Calculated properties

Within harmonic transition-state theory on RPBE//rev-vdW-DF2, the surface reaction CH3C(O)CHC(CH2)O_ads → CH2C(O)CHC(CH2)O_ads + H_ads on single-crystal Ru(10-15) is found to have a log10 of the forward rate constant in s⁻¹ (200 °C) of 8.5, a log10 of the forward rate constant in s⁻¹ (300 °C) of 9.2, a log10 of the forward rate constant in s⁻¹ (400 °C) of 9.6 and a log10 of the backward rate constant in s⁻¹ (300 °C, per site at unit coverages) of 5.4.

CCN(a) → C2(a) + N(a) on the Al-terminated (100) face of RuAl was studied in harmonic transition-state theory on optB88-vdW//rev-vdW-DF2 (remark: the same calculation in rev-vdW-DF2 missed its lab check on barriers; a much lower path may exist), where its log10 of the forward rate constant in s⁻¹ (200 °C) equals -11.9, its log10 of the forward rate constant in s⁻¹ (300 °C) equals -7.6, its log10 of the forward rate constant in s⁻¹ (400 °C) equals -4.5 and its log10 of the backward rate constant in s⁻¹ (300 °C, per site at unit coverages) equals -5.0.